- NiAl (space group Pm-3m), randomly placed Ge atoms on Al sites, 11.8 defects per 100 lattice sites, i.e. 24% of the Al sublattice, static lattice, directionally averaged: r²SCAN + Kubo-Greenwood on PBEsol geometries ρ_res 6.5 micro-ohm cm, residual resistivity per unit defect concentration 0.55 μΩ cm per % of sites